At the DFT-LDA level, AgAl in R-3m (remark: doubtful) shows a mean Fermi velocity of 8.592 10⁵ m/s. At the LAK level, ZrN in P6_3/mmc (remark: doubtful) shows a mean Fermi velocity of 5.100 10⁵ m/s. At the r2SCAN meta-GGA level, SnCuO2 in P4mm shows a mean Fermi velocity of 4.197 10⁵ m/s. According to TPSS, Al2AsSb in P4/mmm (at 4 GPa) (remark: doubtful) has a mean Fermi velocity of 6.215 10⁵ m/s. At the DFT (PBE) level, rock-salt EuS in Fm-3m (+0.8% uniaxial strain along [111]) shows a mean Fermi velocity of 1.446 10⁵ m/s, a largest spin moment on one atom of 6.566 μB, an energy relative to the unstrained cell of 0.241 meV/atom and a uniaxial stress, positive in tension of 0.591 GPa. At the DFT (PBEsol) level, Ti2Au in I4/mmm (under 1.5 GPa) shows a mean Fermi velocity of 3.831 10⁵ m/s. At the DFT (PBEsol) level, BaSi in Cmcm (under 1.5 GPa) (remark: doubtful) shows a mean Fermi velocity of 2.962 10⁵ m/s. According to optB88-vdW, PbBi in P4/mmm (remark: doubtful) has a mean Fermi velocity of 10.91 10⁵ m/s. According to PW91, NaGe in Fd-3m has a mean Fermi velocity of 6.279 10⁵ m/s. According to DFT (PBE), CoAl in R-3m has a mean Fermi velocity of 2.622 10⁵ m/s, a spin polarisation near the Fermi level of -43.52 % and a largest spin moment on one atom of 1.409 μB. According to DFT (PBE), ordered Hf0.5Zr0.5N in P-6m2 (-3% (11-20) biaxial strain) (remark: doubtful) has a mean Fermi velocity of 4.851 10⁵ m/s and an energy relative to the unstrained cell of 39.94 meV/atom. At the DFT (PBE) level, BaC2 in P6/mmm shows a mean Fermi velocity of 8.079 10⁵ m/s.